Pd4PtSe8 (space group R-3m)
functional: r2SCAN
cell length a: 7.405 Å
unit-cell parameter c: 18.13 Å

BaPdZn2 (space group Cmcm)
functional: r2SCAN
cell length a: 4.202 Å
unit-cell parameter b: 11.59 Å
unit-cell parameter c: 7.692 Å

CuHfTi (space group P4/nmm)
functional: r2SCAN
cell length a: 3.072 Å
unit-cell parameter c: 10.70 Å
ρ_calc: 9.535 g/cc
mean NN distance: 2.721 Å
closest atom–atom distance: 2.648 Å

BaGe2As2 (space group P42mc), Te substituting for As, 1 in 16
functional: r2SCAN
cell length a: 7.898 Å
unit-cell parameter c: 8.694 Å
average of the 2 shortest interatomic distances from the doping site: 2.672 Å
change in average atomic volume: 0.826 %

AlIn3Sb4 (space group I-42m)
functional: r2SCAN
cell length a: 6.463 Å
unit-cell parameter c: 12.88 Å

Co2GeMg2 (space group C2/m)
functional: PBEsol
cell length a: 8.319 Å
unit-cell parameter b: 8.317 Å
unit-cell parameter c: 4.194 Å

Co4Fe3 (space group R-3m), Mn incorporated on the Co sublattice (MnCo) (site 2 of 2), substitution level 1/16
functional: r2SCAN
cell length a: 4.011 Å
unit-cell parameter c: 17.20 Å
average of the 14 shortest interatomic distances from the doping site: 2.636 Å
change in average atomic volume: 0.718 %

Ga3AlP4 (space group P3m1)
functional: r2SCAN
cell length a: 3.848 Å
unit-cell parameter c: 25.37 Å